crystal; space group; case; theory; result
Cd2Mg2S3Se; #25; at p = 3 GPa; r2SCAN; static dielectric constant 7
ZrTiV4Mo6; C2/m; -; LDA; density of states within about 0.4 eV of the Fermi level 1.081 states/eV per atom